Computed values

According to r2SCAN+rVV10 on rescaled r2SCAN geometries, one N atom captured by the Si monovacancy in vanadium disilicide (VSi₂) (space group P6₂22) (N with 1 Si and 3 V neighbors, incl. Si vacancy formation, μ_N from NH₃ with H₂ as product, μ_Si from pure Si) (remark: not checked against measurements) has an E_sol (no ZPE) of 3.53 eV and a dissolution energy with r2SCAN zero-point correction of 3.10 eV.

At the rev-vdW-DF2 level, the reaction AlH3(N(CH3)3)* → AlH2(N(CH3)3)* + H* on Rh(111) precovered with 1.3 hfac per nm² (1.57 nm² cell, hfac: hexafluoroacetylacetonate) (remark: this method missed its lab check on clean surfaces' barriers) shows an energy of the activated complex relative to the reactant in the gas phase of -4.58 eV.

According to DFT (r2SCAN), a Zn atom (neighbours O at 1.93, 1.96 and 2.01 Å; H at 1.75 Å; nearest metal Ga at 2.94 Å; 1.75 Å from the defect) at an O vacancy holding one H (charge 0; as H on metal; the missing O was bonded to 1 Ga and 2 Zn; nearest metals Ga at 1.9 Å, Zn at 2.0 Å, Zn at 2.3 Å, In at 2.8 Å and Zn at 3.5 Å) in amorphous In-Ga-Zn oxide (In:Ga:Zn = 1:1:4) (remark: a learned potential made the glass; it may ionize in a larger cell; this form is never the stable one in HSE06) has a local s spin magnetization inside the PAW sphere of 0.002 electrons, a p component of the local spin magnetization in the PAW sphere of 0.002 electrons and a d component of the site-projected spin magnetisation (PAW sphere) of 0.003 electrons.

According to r2SCAN on HSE06 geometries, Ag on Ti's site in rutile TiO2 (space group P42/mnm) (charge -2, spin 1/2, about C2h symmetry, nucleus: Ti with 6 O at 1.81 to 2.03 Å, 2.95 Å from the atom with the most spin, mean of 2 alike) has a site spin magnetisation (Voronoi-cell integration) of -0.007 electrons.

According to PBE0-D3(BJ)//ωB97X-D3(BJ), the gas-phase protolysis Ta(OH)I4 + H2O → Ta(OH)2I3 + HI (remark: the same calculation in ωB97M-V missed its lab check on activation energies) has a ΔH‡(298 K) relative to separated reactants on the singlet surface of 2.1 kJ/mol.

At the DFT (r2SCAN) level, the Ge-decorated Mo(110)–bcc Ta(110) coincidence interface (most stable solute site, one solute atom every 0.63 nm², 9:8 match of surface cells, rotated 19.5°, Ta strained 1.1% and 1.1% in-plane) (remark: an idealized interface, with no sites tried inside the Ta; an atom of the conductor has entered the other material) shows a distance from the Ge solute to the nearest Mo atom of 2.58 Å, a distance from the Ge solute to the nearest Ta atom of 2.63 Å, a net Bader charge of the Ge solute of -1.03 e and a Voronoi volume of the Ge solute of 15.4 Å³.

According to r2SCAN + one-dimensional multiphonon theory with HSE06 coupling, vanadium at the Zr position in monoclinic zirconium dioxide (space group P2₁/c) (spin magnetic moments of 1 and 0 μB in charge states +2 and +1, respectively) (remark: the same atoms are lower as another defect; one charge would lose its carrier to a band; the host also self-traps holes; from an extrapolated curve; such values missed their lab check badly, and real capture can be far faster) has a direct multiphonon-emission cross section for valence-band hole capture at 300 K, q = +1 of 4.1e-23 cm².

According to DFT-PBEsol, P21/c-phase ZrO₂ doped with magnesium (3.12% of cations), with oxygen vacancies on 1.56% of oxygen sites for charge compensation and on another 3.12% without compensation (σ = 0, single SQS configuration, Zr₃₁MgO₆₁) (remark: not checked against measurements) has a total energy difference with respect to the polar Pca2_1 polymorph of -41.4 meV per formula unit.

According to HSE06 on r2SCAN geometries, an O atom (bonded to 2 Ga and 2 Zn; 3.33 Å from the defect) at an O vacancy (charge +2; the missing O was bonded to 2 Ga and 1 Zn; nearest metals Zn at 2.8 Å, Ga at 2.9 Å, Ga at 3.0 Å, Zn at 3.0 Å and Ga at 3.3 Å) in Ga-Zn-O in the amorphous phase (Ga:Zn at. ratio 1:2) (remark: such values missed their lab check; a learned potential made the glass; includes a lasting rearrangement of the glass) has a ¹⁷O NMR quadrupolar coupling parameter C_Q of -3.12 MHz.

According to transition-state theory on rev-vdW-DF2//r2SCAN+rVV10, the etch step (*Si)3SiBr + HCl(g) → (*Si)2SiBrCl + *SiH (HCl breaking the Si-Si back bond) on H-covered Si(111) with one adatom bound to each topmost Si (1.15 nm² supercell) (remark: r2SCAN+rVV10 missed its lab check on barriers; a higher saddle may lie on the way; a lower path may exist; other bonds change too) has a common logarithm of the rate in s⁻¹ per empty site for crossing the barrier from the gas at 1 Torr and 25 °C of -26.7, a common logarithm of the rate in s⁻¹ per empty site for crossing the barrier from the gas at 1 Torr and 250 °C of -14.1, a common logarithm of the rate in s⁻¹ per empty site for crossing the barrier from the gas at 1 Torr and 600 °C of -7.2, a log10(k/s⁻¹) for barrier crossing from the adsorbed state at 25 °C of -20.6 and a log10(k/s⁻¹) for barrier crossing from the adsorbed state at 250 °C of -6.8.

At the HSE06 on r2SCAN geometries level, V replacing Al at a screw-type threading dislocation with a c-type Burgers vector in aluminum nitride (AlN) (space group P6₃mc) (b = [0001], line direction [0001], lowest-energy core found, one defect every 10.0 Å along the line) (remark: not checked against measurements) shows a Fermi level above the bulk VBM at which the defect in the bulk changes between charge states +2 and +1 of 1.32 eV, a Fermi level above the bulk VBM at which the defect in the bulk changes between charge states +1 and 0 of 2.29 eV and a Fermi level above the bulk VBM at which the defect in the bulk changes between charge states 0 and -1 of 4.67 eV.

According to DFT (r2SCAN), Cu on Zn's site next to Ga on Zn's site in wurtzite ZnO (space group P63mc) (charge 0) has an atoms-in-molecules (AIM) charge of one zinc atom 4.4 Å from the defect's center of 1.27 e, an atoms-in-molecules (AIM) charge of one zinc atom 4.5 Å from the defect's center of 1.27 e, an atoms-in-molecules (AIM) charge of one zinc atom 4.7 Å from the defect's center of 1.27 e and an atoms-in-molecules (AIM) charge of one zinc atom 5.1 Å from the defect's center of 1.27 e.

According to PBE0-D3(BJ)/SMD//B3LYP-D4 with no outer waters, the aqueous conversion of [Mo(C2H5O7P2)(OH)(H2O)3]⁻ (octahedral, quartet, ligand bound by 2 phosphoryl O, protonated at alcohol O and phosphoryl O) to [Mo(C2H4O7P2)(H2O)4]⁻ (octahedral, quartet, ligand bound by 2 phosphoryl O, protonated at alcohol O) (balanced by liquid water; ligand, in any protonation state: 1-hydroxyethane-1,1-diphosphonate) (remark: not checked against measurements) has a standard Gibbs free energy change at 25 °C of 5.3 kJ/mol.

At the PBEsol (partly with r2SCAN force constants) + T-matrix and Boltzmann transport level, H at the N position in c-boron nitride (neutral charge state, relaxed off-site H, defect density 1e20 cm^-3) (remark: the same calculation in r2SCAN missed its lab check; from a small supercell, whose images affect the defect strongly; rough, as a distortion around the defect is nearly unstable) shows a phonon heat conductivity at a temperature of 200 K of 430 W m⁻¹ K⁻¹, a phonon heat conductivity at a temperature of 400 K of 241 W m⁻¹ K⁻¹ and a phonon heat conductivity at a temperature of 600 K of 212 W m⁻¹ K⁻¹.

According to ωB97M-V//ωB97X-D3(BJ), the ligand-exchange reaction CpNi(allyl) + SiH(CH₃)₃ → CpNiH + Si(CH₂CHCH₂)(CH₃)₃ in the gas phase (remark: not checked against measurements) has an enthalpy of reaction at 298 K of 83.3 kJ/mol, a ΔrG(100 °C, 1 bar) of 64.6 kJ/mol, a ΔrG(200 °C, 1 bar) of 59.9 kJ/mol, a ΔrG(300 °C, 1 bar) of 55.3 kJ/mol and a ΔrG(400 °C, 1 bar) of 50.7 kJ/mol.

At the PBEsol on r2SCAN geometries level, dissolved Pd in W2C (space group P-31m) (rich limits set by the pure elements or spontaneous vacancies, ignoring other compounds) (remark: not checked against measurements) shows an activation energy for interstitial diffusion at equilibrium under W-rich conditions, referenced to the most stable site of 4.70 eV and an activation energy for interstitial diffusion at equilibrium under C-rich conditions, referenced to the most stable site of 4.80 eV.

According to r2SCAN with half a core hole, a hydroxyl's O at interstitial H (charge +1) in In-Zn-O in the amorphous phase (In:Zn at. ratio 1:1) (remark: such values missed their lab check; a learned potential made the glass; some sites aren't minima in HSE06; some sites include a lasting rearrangement of the glass) has a mean O K-edge XAS centroid shift for the 6 sites bonded to 1 In and 2 Zn, relative to the same atom in the defect-free structure of 1.45 eV and a shift of the O K-edge absorption centroid relative to the same atom without the defect, mean over the 4 sites bonded to 3 Zn of 1.37 eV.

At the DFT (r2SCAN) level, aluminum antimonide (AlSb) (space group F4̄3m) (stretched along [111], otherwise unconstrained) shows a σ_true (tension, ε = 1%) of 0.99 GPa, a σ_true (tension, ε = 2.5%) of 2.44 GPa, a σ_true (tension, ε = 5%) of 4.73 GPa, a σ_true (tension, ε = 7.5%) of 6.81 GPa, a σ_true (tension, ε = 10%) of 8.57 GPa and a σ_true (tension, ε = 12.5%) of 9.94 GPa.

At the HSE06 on r2SCAN geometries level, an extra Rh atom in amorphous Al3O3N (charge 0, mean over cells' lowest sites) (remark: not checked against measurements; a learned potential made the glass) shows a solution energy relative to a free Rh atom of -1.80 eV.

At the rev-vdW-DF2 level, the reaction SiCl2N(CH3)2* → SiClN(CH3)2* + Cl* on Sc/Si-terminated ScSi(010) (axes c < a < b) (remark: the saddle has no imaginary mode on a rigid slab) shows a Si-Cl bond length in the transition state (breaking bond) of 2.62 Å, a Bader charge on the adsorbate in the transition state (net) of -1.09 e and a ZPE correction to the forward barrier of -0.01 eV.

According to PBEsol on r2SCAN geometries, dissolved Os in Hf (space group P63/mmc) (remark: the same calculation in r2SCAN missed its lab check on differences between solutes) has an activation energy for vacancy-mediated diffusion at equilibrium, referenced to the most stable site of 3.19 eV.

According to DFT (r2SCAN), a free-standing 1.19 nm thick (110) film of ScAl (space group Pm-3m) (5 atomic layers) (remark: not checked against measurements) has a per-atom excess energy E_exc vs. bulk (0 K) of 0.278 eV atom⁻¹ and an excess energy normalized by the nominal surface area at 0 K of 1.39 J/m^2.

According to optB88-vdW//rev-vdW-DF2, adsorbed Si₂H₆ on the silicon-terminated (101̄2) surface of TaSi₂ already bearing 3.9 N(CH₃)₂ per square nanometer (1.53 nm² surface supercell) (remark: the same calculation in rev-vdW-DF2 missed its lab check on clean surfaces; an adsorbed state may be short-lived; an adsorbate has partly split; it may split as it lands; it binds differently on the clean surface) has a ΔΔE_ads vs. clean surface (positive = weaker binding) of 0.71 eV.

At the r2SCAN molecular dynamics level, one impact of a neutral 35 eV Ar atom on bare MgO(100) (incident along the normal, aimed at a point 0.1 Å from the highest Mg atom, on a line that passes 0.10 Å from Mg at the top and 0.09 Å from O 2.1 Å below the top, slab at 0 K, depths below the host's highest atom, negative above it) (remark: the total energy wasn't well conserved; one trajectory, not a mean) shows a PE gain (t = 45.4 fs) of 19.73 eV, a PE gain (t = 79 fs) of 18.60 eV, a PE gain (t = 97.8 fs) of 16.00 eV, a PE gain (t = 113.9 fs) of 12.37 eV, a PE gain (t = 149 fs) of 13.00 eV and a PE gain (t = 166.3 fs) of 13.92 eV.

According to RPBE on r2SCAN+rVV10 geometries, a short-circuited TiN(111)/ZrO₂(001)/TiN(111) capacitor with a polar Pca2_1 film and Ti-terminated electrodes (8 cation planes thick, rock-salt TiN strained to fit the film, abrupt single-domain model, polarization counted from cubic fluorite, with 1/2 O added for each outermost cation at its top interface, polarized toward the top interface) (remark: the same calculation in HSE06 missed its lab check) has an n-type Schottky barrier with polarisation pointing away from the interface of 0.79 eV, an electron barrier height for polarization directed toward the interface of 0.31 eV, a hole injection barrier at the electrode from which the polarization points away of 3.16 eV and a hole barrier height for polarization directed toward the interface of 3.64 eV.

At the RPBE on r2SCAN geometries level, Re diffusing by the vacancy mechanism in Ru-Ti compound RuTi (space group Pm3̄m) (substitutional on the Ti site, paired with a Ti vacancy, chemical potentials limited by the elemental phases or spontaneous vacancy formation, competing compounds neglected) (remark: the same calculation in r2SCAN missed its lab check; may not be converged with the cell's size; diffusion in real samples may be far faster) shows a Q with thermal equilibrium vacancies (Ru-rich limit) of 5.04 eV and a Q with thermal equilibrium vacancies (Ti-rich limit) of 6.52 eV.

According to HSE06 ΔSCF on r2SCAN+rVV10 geometries, an O atom (in C2H5O; bonded to C, and to Si of the surface) of reacted EtOH (split into C2H5O (on Si) and H (on C)) on clean hexagonal 4H-SiC(112̄0) (areal coverage of 0.93 per square nanometer) (remark: not checked against measurements; other products may be lower) has a ΔBE of O 1s vs. O bonded to H and C in gas-phase C2H5OH of -2.33 eV.

At the hybrid DFT (HSE06) level, Si on In's site next to a vacancy of P in zinc-blende InP (space group F-43m) (charge +1, spin 1/2, about Cs symmetry, nucleus: In with 4 P at 2.54 to 2.61 Å, 4.03 Å from the atom with the most spin, mean of 2 alike) shows a site spin magnetisation (Voronoi-cell integration) of 0.028 electrons, an integrated s spin density inside the atomic PAW sphere of 0.007 electrons, an integrated p spin density inside the atomic PAW sphere of 0.022 electrons and a Nd↑ − Nd↓ in the atom's PAW sphere of 0.004 electrons.

At the DFT (r2SCAN) level, C-for-N substitution at the Σ = 5 (210)[001] symmetric tilt GB in rock-salt-structured TiN (segregation site: most compressed N, boundary area per solute atom = 0.80 nm²) (remark: not checked against measurements) shows a solute segregation energy, referenced to a substitutional site in bulk TiN (negative values favour segregation) of -0.07 eV.

At the HSE06 on r2SCAN geometries level, an In atom (bonded to 5 O; 2.84 Å from the defect) at an O vacancy (charge 0; the missing O was bonded to 2 In, 1 Ga and 1 Zn; nearest metals In at 1.9 Å, Ga at 2.2 Å, Zn at 2.4 Å, In at 2.8 Å and Ga at 3.5 Å) in amorphous In-Ga-Zn-O (In:Ga:Zn = 2:3:1) (remark: such values missed their lab check, which had only other elements; a learned potential made the glass) shows a ¹¹⁵In NMR quadrupolar coupling parameter C_Q of 199 MHz.

At the DD-PBE0 on HSE06 geometries level, Fe at the Ga position next to Mg at the Ga position in β-gallium(III) oxide (space group C2/m) (charge 0, spin 2, on the Ga site with 6 O at a mean 2.00 Å and the Ga site with 6 O at a mean 2.00 Å, about C1 symmetry, nucleus: O with 2 Ga at 1.83 to 1.84 Å and 1 Fe at 1.97 Å, 1.97 Å from the atom with the most spin) shows an a_iso(¹⁷O) of -24.0 MHz, an electron–nuclear dipolar coupling constant T for ¹⁷O (A∥ = A_iso + 2T) of -3.14 MHz, a ¹⁷O quadrupolar coupling constant CQ of 5.93 MHz and a site spin magnetisation (Voronoi-cell integration) of 0.132 electrons.

At the DFT (r2SCAN) level, an O atom (bonded to 3 Ga at 1.81 to 2.01 Å) in amorphous In-Ga-Zn-O (In:Ga:Zn = 1:2:1) (non-defective cell, melt-quench realization 5) (remark: such values missed their lab check; a learned potential made the glass) shows a ¹⁷O NMR quadrupolar coupling parameter C_Q of 5.37 MHz and an asymmetry ηQ of the quadrupole coupling tensor of 0.84.